Q: What does DD-PBE0 on HSE06 geometries give for a complex of silver at a substitutional site and the hydrogen interstitial in diamond cubic Si [Fd-3m] (charge -1, spin 1/2, about Cs symmetry, nucleus: Si with 4 Si at 2.36 to 2.37 Å, 2.36 Å from the atom with the most spin, mean of 2 alike) (remark: not fully relaxed)?
A: The integrated spin magnetization in the atom's Voronoi volume is 0.040 electrons.